DFT results

LuZr2Si2 in P4/mbm; DFT (r2SCAN); density 7.07 g/cm³; cohesive energy 5.83 eV/atom; states at Fermi level 0.78 per eV per atom
LiCo2CrO4 in P2/m, transition: Curie; r2SCAN+U fit to orders, mean field; mean-field Curie temperature by the fit to orders 213 K
Pa in R-3m; optB86b-vdW; energy of formation 0.15 eV per atom
Na12Ti7V10O35 in P-6m2; a learned potential, on a structure that the potential relaxed and DFT didn't; volume by a learned potential, on a structure that it relaxed and DFT didn't 10.69 Å³ per atom; formation energy by a learned potential, on a structure that it relaxed and DFT didn't -2.610 eV per atom; energy above rivals by a learned potential, on a structure that it relaxed and DFT didn't 54 meV per atom
FeNiPt2 in P4/mmm; DFT (r2SCAN); bulk modulus 232 GPa
CsCl-type CsBr; DFT-PBEsol; net moment 0.00 μB per atom
LiMoO2 in P-1; r2SCAN+U; volume 9.2 Å³ per atom
YAl3C3 in P63/mmc; hybrid DFT (HSE06); calculated band gap 0.60 eV
Ag2MnGaO4 in C2/m, double counting: following, kelvin: 600; PBEsol+DMFT at 600 K; magnetic ions' share of the states at the poorer edge of that gap 47 %
K2GeO2F2 in I4/mmm; r2SCAN+rVV10; volume 13.2 Å³ per atom
AcAuNb2O7 in P4/mmm; DFT (r2SCAN); calculated band gap 0.91 eV
SrMnSi in P4/nmm; DFT-PBE; largest atomic moment 2.12 μB; magnetisation 0.00 T; size of the spin polarisation at Fermi level 0.0 %; lead of parallel spins over the best other order -3 meV per magnetic atom